crystal & system & method & remark & result \\
\hline
reaction dmap* → CH3N(CH3)CH2C(CH3)O* + H* on Cu(111) & dmap: 1-dimethylamino-2-propoxide & harmonic transition-state theory on r2SCAN+rVV10//rev-vdW-DF2 & the same calculation in rev-vdW-DF2 missed its lab check on barriers & log10 kf(200 °C) in s⁻¹ 1.7; log10 kf(300 °C) in s⁻¹ 3.8; log10 kf(400 °C) in s⁻¹ 5.3; log10(k_rev/s⁻¹) at 300 °C, per site at unit coverages 8.0 \\
dissociation of adsorbed CF3 into adsorbed CF2 and F on Rh(111) & - & harmonic transition-state theory on r2SCAN+rVV10//rev-vdW-DF2 & the same calculation in rev-vdW-DF2 missed its lab check on barriers; the slab's lower magnetic state isn't used & log10 kf(200 °C) in s⁻¹ 9.3; log10 kf(300 °C) in s⁻¹ 9.9; log10 kf(400 °C) in s⁻¹ 10.3; log10(k_rev/s⁻¹) at 300 °C, per site at unit coverages 7.6 \\
COOH* → CO* + OH* on Ni-terminated δ-Ni2Si(100) (b < a < c) & - & harmonic transition-state theory on optB88-vdW//rev-vdW-DF2 & the same calculation in rev-vdW-DF2 missed its lab check on barriers & log10 kf(200 °C) in s⁻¹ 12.2; log10 kf(300 °C) in s⁻¹ 12.5; log10 kf(400 °C) in s⁻¹ 12.7; log10(k_rev/s⁻¹) at 300 °C, per site at unit coverages 2.3 \\
surface reaction Si(CH3)3(N(CH3)2)(ads) → Si(CH3)3(ads) + N(CH3)2(ads) on Mo(110) & - & harmonic transition-state theory on r2SCAN+rVV10//rev-vdW-DF2 & the same calculation in rev-vdW-DF2 missed its lab check on barriers; a lower path, on which other bonds change too, may exist; only an estimate, as no saddle converged & log10 kf(200 °C) in s⁻¹ 3.4; log10 kf(300 °C) in s⁻¹ 4.9; log10 kf(400 °C) in s⁻¹ 6.0; log10(k_rev/s⁻¹) at 300 °C, per site at unit coverages -5.3; reactive sticking coefficient at 300 °C (log10) -2.1 \\
elementary step CHOH* → COH* + H* on β-Mo2N(001) (Mo/N termination) & - & harmonic transition-state theory on r2SCAN+rVV10//rev-vdW-DF2 & the same calculation in rev-vdW-DF2 missed its lab check on barriers; the program warned about an electronic state; only an estimate, as no saddle converged & log10 kf(200 °C) in s⁻¹ 10.2; log10 kf(300 °C) in s⁻¹ 10.7; log10 kf(400 °C) in s⁻¹ 11.1 \\
surface reaction Si3H8* + Cl* → SiH3SiH2SiH2* + HCl* on the Si-terminated (112) surface of tetragonal WSi2 & - & harmonic transition-state theory on RPBE//rev-vdW-DF2 & - & lg(kf/s⁻¹) at 200 °C, site-normalised, unit coverages -4.4; lg(kf/s⁻¹) at 300 °C, site-normalised, unit coverages -1.5; lg(kf/s⁻¹) at 400 °C, site-normalised, unit coverages 0.5; log10(k_rev/s⁻¹) at 300 °C, per site at unit coverages 3.3 \\
the reaction H2* + F* → HF* + H* on Si-terminated IrSi(011) (axes b < a < c) & - & harmonic transition-state theory on RPBE//rev-vdW-DF2 & - & lg(kf/s⁻¹) at 200 °C, site-normalised, unit coverages -6.3; lg(kf/s⁻¹) at 300 °C, site-normalised, unit coverages -3.6; lg(kf/s⁻¹) at 400 °C, site-normalised, unit coverages -1.7; log10(k_rev/s⁻¹) at 300 °C, per site at unit coverages 7.5 \\
Al(CH2CHCH2)Cl* dissociation to Al(CH2CHCH2)* + Cl* on the IrAl(110) surface exposing both Al and Ir & - & harmonic transition-state theory on rev-vdW-DF2 & this method missed its lab check on barriers & log10 kf(200 °C) in s⁻¹ 4.2; log10 kf(300 °C) in s⁻¹ 5.9; log10 kf(400 °C) in s⁻¹ 7.1; log10(k_rev/s⁻¹) at 300 °C, per site at unit coverages 12.8 \\
the reaction AlH(Me-amd)* → Al(Me-amd)* + H* on Al/Sc-terminated Al3Sc(111) & Me-amd: N,N'-dimethylacetamidinate & harmonic transition-state theory on rev-vdW-DF2 & this method missed its lab check on barriers & log10 kf(200 °C) in s⁻¹ 7.7; log10 kf(300 °C) in s⁻¹ 8.8; log10 kf(400 °C) in s⁻¹ 9.5; log10(k_rev/s⁻¹) at 300 °C, per site at unit coverages 11.0 \\
CH2CH(O)CHC* + O* → CHCH(O)CHC* + OH* step on the (111) surface of Ir & - & harmonic transition-state theory on rev-vdW-DF2 & this method missed its lab check on barriers; a much lower path may exist & lg(kf/s⁻¹) at 200 °C, site-normalised, unit coverages -1.4; lg(kf/s⁻¹) at 300 °C, site-normalised, unit coverages 1.1; lg(kf/s⁻¹) at 400 °C, site-normalised, unit coverages 2.9; log10(k_rev/s⁻¹) at 300 °C, per site at unit coverages 6.2 \\
dissociation of CH2C(CH)CH* into CHC(CH)CH* and H* on Si-terminated hexagonal MoSi2(10-11) & - & harmonic transition-state theory on RPBE//rev-vdW-DF2 & a much lower path may exist & log10 kf(200 °C) in s⁻¹ 2.8; log10 kf(300 °C) in s⁻¹ 4.6; log10 kf(400 °C) in s⁻¹ 5.8; log10(k_rev/s⁻¹) at 300 °C, per site at unit coverages 5.5 \\
decomposition of adsorbed CCCCC to adsorbed CCCC and adsorbed atomic carbon over the Si-terminated (011) surface of MnP-structured RhSi (lattice constants b < a < c) & - & harmonic transition-state theory on RPBE//rev-vdW-DF2 & - & log10 kf(200 °C) in s⁻¹ -5.1; log10 kf(300 °C) in s⁻¹ -1.8; log10 kf(400 °C) in s⁻¹ 0.5; log10(k_rev/s⁻¹) at 300 °C, per site at unit coverages 3.8 \\